PBEsol gives tetragonal TiCo₂Al₂(110) surface (I4mm, #107) (thickness t = 6.0 Å) an E_vac − EF of 4.59 eV.
PBEsol gives a two-dimensional crystal of ordered NbS₀.₅Te₀.₅Se an E_vac − EF of 5.38 eV.